bare W(110), reaction MoCl5 → MoCl4* + Cl* at a full inhibitor layer of methanethiol (bound by MeSH → CH3S* + ½ H2; 8.1 per nm²), less one molecule per cell,, 1.48 nm² cell, gas at 10 Pa / transition-state theory on optB88-vdW//r2SCAN+rVV10 (remark: not checked against measurements; a product has no bond to the surface, and might desorb; each molecule is taken to wait as the bound ion; the adsorbed precursor is ionized, so this holds only at about one per cell; the product can fall back, so it assumes a further step that takes 1 s; the reference layer relaxed to a lower form; with estimated vibrations) / log10 of the net rate per site in s⁻¹, ignoring competing reactions (250 °C): -8.4 / log10 of the net rate per site in s⁻¹, ignoring competing reactions (400 °C): -6.7 / log10 of the net rate per site in s⁻¹, ignoring competing reactions (550 °C): -6.1